{"formula": "the reaction cyclo[CH2CH2CH2CHCH]* → cyclo[CH2CH2CHCHCH]* + H* on Ir(111)", "xc": "harmonic transition-state theory on RPBE//rev-vdW-DF2", "log10 k_fwd (s⁻¹) at 200 °C": 8.1, "log10 k_fwd (s⁻¹) at 300 °C": 9.1, "log10 k_fwd (s⁻¹) at 400 °C": 9.8, "log10(k_rev/s⁻¹) at 300 °C, per site at unit coverages": 7.0, "log₁₀ of the surface reaction probability per collision from the gas phase at 300 °C": -7.7}
{"formula": "elementary step *Al(C2H5)(acac) → *Al(C2H5) + *acac on the Al/Sc termination of Al3Sc(111)", "case": "acac: acetylacetonate", "xc": "harmonic transition-state theory on RPBE//rev-vdW-DF2", "remark": "the saddle has no imaginary mode on a rigid slab", "log10 k_fwd (s⁻¹) at 200 °C": 7.3, "log10 k_fwd (s⁻¹) at 300 °C": 8.4, "log10 k_fwd (s⁻¹) at 400 °C": 9.1, "log10(k_rev/s⁻¹) at 300 °C, per site at unit coverages": 4.3}
{"formula": "surface reaction CHCCC_ads → CHC_ads + C2_ads over Mo(110)", "xc": "harmonic transition-state theory on RPBE//rev-vdW-DF2", "log10 k_fwd (s⁻¹) at 200 °C": 7.2, "log10 k_fwd (s⁻¹) at 300 °C": 8.2, "log10 k_fwd (s⁻¹) at 400 °C": 9.0, "log10(k_rev/s⁻¹) at 300 °C, per site at unit coverages": -0.3}
{"formula": "elementary step SiHCl3* → SiCl3* + H* on the Si-terminated (011) surface of PtSi (axes b < a < c)", "xc": "harmonic transition-state theory on r²SCAN+rVV10//rev-vdW-DF2", "remark": "the same calculation in rev-vdW-DF2 missed its lab check on barriers", "log10 k_fwd (s⁻¹) at 200 °C": 9.6, "log10 k_fwd (s⁻¹) at 300 °C": 10.0, "log10 k_fwd (s⁻¹) at 400 °C": 10.3, "log10(k_rev/s⁻¹) at 300 °C, per site at unit coverages": -3.6, "log₁₀ of the surface reaction probability per collision from the gas phase at 300 °C": -2.6}
{"formula": "reaction Ru(EtCp)(dmpd)* + O* → Ru(cyclo[C(CHCH3)CHCHCHCH])(dmpd)* + OH* on Ru(0001) precovered with 7.5 O per nm²", "case": "1.59 nm² cell, dmpd: 2,4-dimethylpentadienyl", "xc": "harmonic transition-state theory on rev-vdW-DF2", "remark": "this method missed its lab check on clean surfaces' barriers; the barrier may be too high, as the path starts above the reactants' lowest state; may be too fast, as any rise to the separated fragments isn't counted", "log₁₀(k1/s⁻¹), forward step, per site with θ = 1 for each adsorbed reactant, T = 200 °C": -0.8, "log₁₀(k1/s⁻¹), forward step, per site with θ = 1 for each adsorbed reactant, T = 300 °C": 1.8, "log₁₀(k1/s⁻¹), forward step, per site with θ = 1 for each adsorbed reactant, T = 400 °C": 3.6}
{"formula": "surface step H2* + Cl* → HCl* + H* on an Rh(111) slab carrying 7.0 preadsorbed Cl atoms per nm²", "case": "1.01 nm² cell", "xc": "harmonic transition-state theory on rev-vdW-DF2", "remark": "this method missed its lab check on clean surfaces' barriers", "log₁₀(k1/s⁻¹), forward step, per site with θ = 1 for each adsorbed reactant, T = 200 °C": 2.6, "log₁₀(k1/s⁻¹), forward step, per site with θ = 1 for each adsorbed reactant, T = 300 °C": 4.0, "log₁₀(k1/s⁻¹), forward step, per site with θ = 1 for each adsorbed reactant, T = 400 °C": 4.9, "log10(k_rev/s⁻¹) at 300 °C, per site at unit coverages": 4.7}
{"formula": "SiCl* + * → Cl* + Si* on Si-terminated tetragonal MoSi2(112), with * a surface site", "xc": "harmonic transition-state theory on rev-vdW-DF2", "remark": "this method missed its lab check on barriers; the surface itself rearranges; the saddle has no imaginary mode on a rigid slab; the saddle is mainly another motion than the bond's breaking", "log10 k_fwd (s⁻¹) at 200 °C": 9.5, "log10 k_fwd (s⁻¹) at 300 °C": 10.1, "log10 k_fwd (s⁻¹) at 400 °C": 10.4}
{"formula": "reaction Ti(CH3)* → Ti* + CH3* on Si-terminated C49-TiSi2(021) (axes a < c < b)", "xc": "harmonic transition-state theory on r²SCAN+rVV10//rev-vdW-DF2", "remark": "the same calculation in rev-vdW-DF2 missed its lab check on barriers", "log10 k_fwd (s⁻¹) at 200 °C": -0.3, "log10 k_fwd (s⁻¹) at 300 °C": 2.0, "log10 k_fwd (s⁻¹) at 400 °C": 3.5, "log10(k_rev/s⁻¹) at 300 °C, per site at unit coverages": -1.1}
{"formula": "reaction Ti(NH3)(Cp)* → Ti(NH3)* + (Cp)* on N/Ti-terminated TiN(100)", "xc": "harmonic transition-state theory on optB88-vdW//rev-vdW-DF2", "remark": "the same calculation in rev-vdW-DF2 missed its lab check on barriers", "log10 k_fwd (s⁻¹) at 200 °C": -6.2, "log10 k_fwd (s⁻¹) at 300 °C": -2.7, "log10 k_fwd (s⁻¹) at 400 °C": -0.3, "log10(k_rev/s⁻¹) at 300 °C, per site at unit coverages": 10.0}
{"formula": "the reaction CHOH* → HCO* + H* on Si-terminated TaSi2(10-12)", "xc": "harmonic transition-state theory on rev-vdW-DF2", "remark": "this method missed its lab check on barriers; the surface itself rearranges", "log10 k_fwd (s⁻¹) at 200 °C": 9.8, "log10 k_fwd (s⁻¹) at 300 °C": 10.4, "log10 k_fwd (s⁻¹) at 400 °C": 10.8, "log10(k_rev/s⁻¹) at 300 °C, per site at unit coverages": 4.1}